Compound; Symmetry; Case; Functional; Valence band maximum below the vacuum level [eV]
PtSn3S8; P2/m; two-dimensional crystal, 1 layer thick; rev-vdW-DF2; 6.55